We ran PBE0 on KSc(SO4)2 in C2/m and found that its theoretical VBM–CBM gap is 7.2 eV.